First-principles data

Iodine incorporated on the tellurium sublattice (I_Te) in Sn3S3Se2Te in P1 (1 of 4 replaced) was studied in PET-OMat-S+D3(BJ) (machine-learned potential), where its substitutional energy equals -0.95 eV.
Bismuth incorporated on the tungsten sublattice (Bi_W) in tetragonal tungsten trioxide in P4/ncc (1 of 8 replaced) was studied in DFT-PBEsol, where its substitutional energy equals 7.88 eV.
Nickel incorporated on the iridium sublattice (Ni_Ir) in YIrAl4Si2 in P4/mmm (1 of 4 replaced) was studied in MS-PBEl (remark: doubtful: it includes the strain energy of another functional's geometry), where its substitutional energy equals 1.23 eV.
Within hybrid DFT (HSE06), zinc incorporated on the lithium sublattice (Zn_Li) in Li2VF6 in P4_2/mnm (1 of 8 replaced) (remark: doubtful: it includes the strain energy of another functional's geometry) is found to have a substitutional energy of 1.87 eV.
Within PET-OMat-S (machine-learned potential), strontium incorporated on the rhodium sublattice (Sr_Rh) in Ti2Rh in I4/mmm (1 of 9 replaced) is found to have a substitutional energy of 5.58 eV.
Scandium incorporated on the hafnium sublattice (Sc_Hf) in HfPdSn in P6_3mc (1 of 12 replaced) was studied in r2SCAN+SOC (remark: doubtful: it includes the strain energy of another functional's geometry), where its substitutional energy equals -0.82 eV.
Within PET-OMat-S (machine-learned potential), carbon incorporated on the phosphorus sublattice (C_P) (next to 2 Al and 2 B) in GaAl3B2P6 in C2 (1 of 18 replaced) is found to have a substitutional energy of 1.93 eV.
Within SevenNet-l3i5 (machine-learned potential), indium incorporated on the silver sublattice (In_Ag) (site 3 of 3) in Ag2Cu in C2/m (1 of 24 replaced) is found to have a substitutional energy of -0.10 eV.
Within r2SCAN+rVV10, nickel incorporated on the cobalt sublattice (Ni_Co) in V6MnCo in P4/mmm (1 of 4 replaced) is found to have a substitutional energy of 0.18 eV.
Tin incorporated on the indium sublattice (Sn_In) (site 2 of 2) in BaIrIn2 in R3m (1 of 16 replaced) was studied in DFT-PBEsol, where its substitutional energy equals -0.47 eV.
Indium incorporated on the gallium sublattice (In_Ga) in CaGa2As2 in P6_3/mmc (1 of 28 replaced) was studied in MACE-MPA-0+D3(BJ) (machine-learned potential), where its substitutional energy equals 0.36 eV.
Gold incorporated on the palladium sublattice (Au_Pd) in Rh2Pd in P-3m1 (1 of 9 replaced) was studied in TM (remark: doubtful: it includes the strain energy of another functional's geometry), where its substitutional energy equals 0.19 eV.
Sn substituting for Nb (6-fold site) in Ba5Nb4O15 in P-3m1 (1 in 4) was studied in optB88-vdW, where its substitutional energy equals 6.64 eV.
Within DFT-PBEsol, Pt substituting for Pd (4-fold site) in Pd3Te4 in I41/amd (1 in 12) is found to have a substitutional energy of 0.18 eV.
Arsenic incorporated on the phosphorus sublattice (As_P) in pyrite-type platinum diphosphide in Pa-3 (1 of 32 replaced) was studied in DFT-PBEsol, where its substitutional energy equals 0.51 eV.
Sn substituting for Ga (site 4 of 6) in Ga6N3As2Sb in Cm (1 in 18) was studied in MACE-MPA-0 (machine-learned potential), where its substitutional energy equals 0.54 eV.
Re substituting for Mn in MnZnGa2 in P4/mmm (1 in 8) was studied in rev-vdW-DF2 (remark: doubtful: it includes the strain energy of another functional's geometry), where its substitutional energy equals 1.07 eV.
Ga substituting for As in Cu3AsS4 in I-42m (1 in 5) was studied in DFT-PBEsol, where its substitutional energy equals -1.71 eV.
Chlorine incorporated on the nitrogen sublattice (Cl_N) (6-fold site) in Ca3Ta3WN8 in R-3m (1 of 16 replaced) was studied in DFT-PBEsol, where its substitutional energy equals 3.39 eV.
Se substituting for As in Sr4As2Te in I41/amd (1 in 8) was studied in hybrid DFT (HSE06) (remark: doubtful: it includes the strain energy of another functional's geometry), where its substitutional energy equals -0.75 eV.
Indium incorporated on the thallium sublattice (In_Tl) in Tl2ZrF6 in P-3m1 (1 of 6 replaced) was studied in DFT-PBEsol, where its substitutional energy equals 0.40 eV.
Within DFT-PBEsol, copper incorporated on the gold sublattice (Cu_Au) (3-fold site) in Sr3Au4Al2 in C2/m (1 of 12 replaced) is found to have a substitutional energy of 1.30 eV.
Within DFT (r2SCAN), Zn substituting for Cd (site 1 of 2) in MgCdTe2 in Cm (1 in 12) is found to have a substitutional energy of 0.09 eV.
Within DFT (r2SCAN), cadmium incorporated on the mercury sublattice (Cd_Hg) in MgHgSi2P4 in I-4 (1 of 5 replaced) is found to have a substitutional energy of -0.65 eV.
Within DFT (r2SCAN), chromium incorporated on the manganese sublattice (Cr_Mn) (next to 4 Al and 8 Mn) in Mn2FeAl in P4mm (1 of 16 replaced) (remark: doubtful) is found to have a substitutional energy of 0.42 eV.
Lead incorporated on the hafnium sublattice (Pb_Hf) in Hf6Zr2N in Fm-3m (1 of 24 replaced) was studied in PET-OMat-S (machine-learned potential), where its substitutional energy equals 0.57 eV.
Hf substituting for Ti in TiRuAl5 in P4/mmm (1 in 4) was studied in r2SCAN+SOC, where its substitutional energy equals -0.13 eV.
Al substituting for Bi (next to 3 S) in Bi3Te2S in P-3m1 (1 in 18) was studied in rVV10, where its substitutional energy equals -0.66 eV.
Al substituting for Sn (site 2 of 3) in La2Ni3IrSn4 in C222 (1 in 12) was studied in hybrid DFT (HSE06), where its substitutional energy equals -0.04 eV.
N substituting for O in Ca3ZnO in R-3m (1 in 7) was studied in SevenNet-l3i5 (machine-learned potential), where its substitutional energy equals 3.16 eV.
Within DFT (r2SCAN), calcium incorporated on the barium sublattice (Ca_Ba) (4-fold site) in ordered Ba2.5Sr0.5Mg2 in P4/mmm (1 of 20 replaced) is found to have a substitutional energy of 0.12 eV.
Within DFT-PBEsol, titanium incorporated on the hafnium sublattice (Ti_Hf) (site 1 of 2) in Hf2TaNb3N6 in P3m1 (1 of 8 replaced) is found to have a substitutional energy of -0.15 eV.